| formula | space group | method | remark | Bi6O8S–Sb6O8S mixing energy (R-3 endmembers as reference) [meV atom⁻¹] |
|---|---|---|---|---|
| triclinic Bi2Sb4O8S | P-1 | hybrid DFT (HSE06) | doubtful: it includes the strain energy of another functional's geometry | -13.51 |